Computed values

Task: estimate the r²SCAN+rVV10 result for Rb4N5(N3)I2 (No. 25).
Answer: volume 25.5 Å³/atom

Task: estimate the DFT-r2SCAN result for Sc3Al2N4 (R-3m).
Answer: volume 11.7 Å³/atom

Task: estimate the r²SCAN+U result for NaMn3O6 (C2/m).
Answer: volume 12.4 Å³/atom

Q: What does r²SCAN+rVV10 give for lanthanum scandium molybdenum oxide (LaScMoO6) (No. 18)?
A: The volume is 13.0 Å³/atom.